[PBEsol] β-trisilicon tetranitride (space group P6_3/m, No. 176), point defect B_i, charge +1 (remark: its small supercell probably lowers the symmetry): 4th shortest B–N interatomic distance = 2.41 angstrom, spring constant along the line from boron to the 4th closest nitrogen atom = -2.6 eV/Å², 5th shortest B–N interatomic distance = 2.50 angstrom, spring constant along the line from boron to the 5th closest nitrogen atom = -2.6 eV/Å²